Crystal & Space group & Theory & Result \\
\hline
Zn2Fe3CrO8 & R-3m & r²SCAN+U & gap slope with pressure -8.2 meV/GPa; theoretical gap slope with log volume 1.53 eV; theoretical least direct gap slope with log volume 1.23 eV; log moment slope with log volume 0.09; hydrostatic bulk modulus 188 GPa \\
Zr5RhCu4 & P4/mmm & r²SCAN & electrons per atom (filled shells, Zr 4d) 3.2; band centre from the Fermi level (filled shells, Zr 4d) -2.18 eV; electrons per atom (filled shells, Rh 4d) 8.3; band centre from the Fermi level (filled shells, Rh 4d) -3.19 eV; electrons per atom (filled shells, Cu 3d) 9.6; band centre from the Fermi level (filled shells, Cu 3d) -3.36 eV \\